Computed values

Formula & Space group & System & Method & Result \\
\hline
Cs2LiAlCl6 & Fm-3m & gap: HSE06, wavelength: 589, thickness: 500 & an independent-particle absorption spectrum (r2SCAN+rVV10, shifted to HSE06's gap) & computed energy of the absorption threshold above the fundamental gap 0.34 eV; polarization anisotropy of the absorption onset 0.00 eV; abs. coeff. (589 nm) 0.00 per μm; theoretical maximum solar cell efficiency for a film 500 nm thick 0.0 %; RI at 589 nm 1.77; birefringence at 589 nm 0.000 \\
Ta₂Hg₃O₂F₈ & C2/m & - & HSE06 hybrid DFT & computed band gap E_g 2.96 eV \\
BeSrPF & P4/nmm & - & r2SCAN meta-GGA & atomic volume 16.3 A^3/atom \\
GaZnPt₆ & Fm3̄m & - & r2SCAN meta-GGA & phonon-limited resistivity at 300 K along the most conductive direction (r2SCAN) 29.43 micro-ohm cm; ρ_max/ρ_min over crystal directions in r2SCAN 1; phonon-limited resistivity at 77 K from the Ziman formula (r2SCAN) 6.31 micro-ohm cm; r2SCAN relative temperature coefficient of the electron-phonon resistivity, d(ln ρ)/dT, at 300 K 0.343 % per K; Drude relaxation time at 300 K (r2SCAN) 6.0 fs; r2SCAN plasma frequency 5.26 eV \\
PdLiH & P4/mmm & compare: mixture & DFT-LDA & computed E_g (LDA) 0.00 eV \\
GaZnLi & Imm2 & - & DFT (PBEsol) & atomic volume 14.6 A^3/atom \\
SnRu₄B₂ & I4/mcm & - & r2SCAN meta-GGA & E_f -0.04 eV per atom \\
Na2ZnSb4 & I-42d & - & DFT (PBE) & computed smallest direct gap 0.80 eV \\
YAlC & Cmcm & - & DFT (PBEsol) & electrical resistivity anisotropy ratio (max/min) 1.89; smallest principal value of the phonon-limited resistivity tensor at 300 K 14.63 micro-ohm cm; 300 K nanowire resistivity for a square cross section 8 nm on a side 39.7 micro-ohm cm; Drude transport lifetime τ_tr at T = 300 K 29.6 fs; Drude plasma frequency ω_p from PBEsol 2.83 eV; ρ_ph(77 K) from Ziman's resistivity formula 1.73 micro-ohm cm \\
lithium cesium molybdate & Cm & - & r2SCAN, static, by perturbation theory & static Kurtz–Perry coefficient d_KP 1.30 pm/V; static SHG coefficient d for parallel polarizations in the optimal direction 1.92 pm/V \\
CdAgF₃ & R3c & - & r2SCAN meta-GGA & net magnetization 0.00 μB/atom \\
SnAlTe & R3̄m & - & r2SCAN+rVV10 & computed band gap E_g 0.21 eV \\